{"formula": "Ge₂S₅", "sg": "#12", "xc": "SCAN", "volume per atom [Å³/atom]": 23.5}
{"formula": "InAl₂B₂BiSb₄", "sg": "#44", "xc": "MS-PBEl", "density of states N(E) averaged over approximately EF ± 0.2 eV [states/eV per atom]": 0.079}
{"formula": "Nb₃B₂", "sg": "#127", "case": "+2.4% isotropic strain within the (001) plane", "xc": "MACE-MPA-0 (machine-learned potential)", "E_strained − E_unstrained [meV/atom]": 23.39, "avg. in-plane stress (+ = tension) [GPa]": 11.71}
{"formula": "SiMnSe4", "sg": "C2/m", "case": "+1% biaxial strain in the (100) plane, other dimensions held", "xc": "HSE12s", "calculated energy gap [eV]": 0.00}
{"formula": "BaSrLi₂S₂F₂", "sg": "#99", "xc": "vdW-DF2", "elastic tensor component C13 [GPa]": 31.43, "elastic tensor component C33 [GPa]": 66.84, "elastic tensor component C44 [GPa]": 27.68, "Poisson's ratio (Hill)": 0.258, "polycrystalline longitudinal sound velocity [km s⁻¹]": 4.799, "transverse acoustic velocity vT in polycrystalline form [km s⁻¹]": 2.742}
{"formula": "Sc₂MnAlO₆", "sg": "#146", "xc": "r²SCAN", "formation energy from the elements [eV atom⁻¹]": -3.23}
{"formula": "MgZn₄Se₄Te", "sg": "#44", "case": "-1.2% isotropic strain within the (001) plane", "xc": "r²SCAN", "E_strained − E_unstrained [meV/atom]": 1.649, "avg. in-plane stress (+ = tension) [GPa]": -0.874}
{"formula": "CuCdAlTe₃", "sg": "#8", "xc": "PET-MAD-S 1.6 (machine-learned potential)", "GH [GPa]": 18.66, "Young's modulus E in the Hill approximation [GPa]": 49.45, "Poisson's ratio (Hill)": 0.325, "polycrystalline longitudinal sound velocity [km s⁻¹]": 3.638, "transverse acoustic velocity vT in polycrystalline form [km s⁻¹]": 1.851, "Debye temperature (elastic) [K]": 199.3}
{"formula": "La₅TiSe₄", "sg": "#87", "xc": "r²SCAN", "formation energy from the elements [eV atom⁻¹]": -1.59}
{"formula": "Ni2CuPb", "sg": "Fm-3m", "xc": "PBEsol", "volume per atom [Å³/atom]": 13.5}
{"formula": "KO2Cl", "sg": "Cmcm", "xc": "HSE06", "formation energy from the elements [eV atom⁻¹]": -0.71}
{"formula": "Fe5Pt2PdNi2", "sg": "P4/mmm", "case": "+2.4% biaxial strain in the (100) plane", "xc": "PBEsol", "remark": "doubtful", "E_strained − E_unstrained [meV/atom]": 18.20}
{"formula": "GeBi2Se2Te2", "sg": "R-3m", "case": "at 2 GPa", "xc": "HSE06", "density of states N(E) averaged over approximately EF ± 0.2 eV [states/eV per atom]": 0.398}
{"formula": "GeBiSe₃", "sg": "#148", "xc": "HSE06+D3", "remark": "doubtful: two programs disagree under rev-vdW-DF2", "calculated energy gap [eV]": 1.06}
{"formula": "BaSrMg₂Ag₂", "sg": "#63", "xc": "r²SCAN", "density ρ [g/cm^3]": 4.518, "mean nearest-neighbour (NN) spacing [Å]": 3.074, "a [Å]": 6.601, "cell parameter along the b axis [Å]": 16.54, "unit-cell edge length c [Å]": 6.587}
{"formula": "Ba2Au3Se2Te2", "sg": "I4/mmm", "xc": "PET-OMAD-S (machine-learned potential)", "formation energy from the elements [eV atom⁻¹]": -0.64}
{"formula": "In₃Ga₄PAs₆", "sg": "#160", "xc": "PET-OMat-S (machine-learned potential)", "remark": "without LO-TO splitting", "top zone-centre optical mode [cm^-1]": 310}
{"formula": "Mn2Co2Pd2GaAl", "sg": "P-4m2", "xc": "PBEsol", "remark": "without LO-TO splitting", "top zone-centre optical mode [cm^-1]": 318}
{"formula": "C10H6Cl2N2S2", "sg": "P-1", "case": "at 3 GPa", "xc": "HSE06+D3(BJ)", "calculated smallest direct gap [eV]": 3.064, "hole effective mass (harmonic mean over directions) [m_e]": 3.242}
{"formula": "YAgSe₂", "sg": "#12", "case": "+3% isotropic strain within the (100) plane", "xc": "SCAN+rVV10", "calculated smallest direct gap [eV]": 2.192}
{"formula": "AgBC₄As₄", "sg": "#215", "xc": "r2SCAN+D4", "hole effective mass (harmonic mean over directions) [m_e]": 2.088, "50th-percentile optical transition energy [eV]": 4.061}
{"formula": "Zr₃S₂Se₂Te₂", "sg": "#156", "case": "P3m1 ordered phase, 33% dissimilar pairs", "xc": "r2SCAN+D3(BJ)", "a [Å]": 3.803, "unit-cell edge length c [Å]": 18.90, "density ρ [g/cm^3]": 5.267, "mean nearest-neighbour (NN) spacing [Å]": 2.679}
{"formula": "Ta2W2Ir", "sg": "I4/mmm", "xc": "LDA", "density of states N(E) averaged over approximately EF ± 0.2 eV [states/eV per atom]": 0.709}
{"formula": "CsAs₄N₃O₆", "sg": "#191", "xc": "HSE06+D3(BJ)", "optical absorption threshold at 10 per micron [eV]": 4.939, "optical reflectance for 589 nm light [%]": 9.806, "index of refraction n for 589 nm light": 1.912, "k (589 nm)": 0.000, "index of refraction n for 193 nm light": 2.115, "k (193 nm)": 1.011}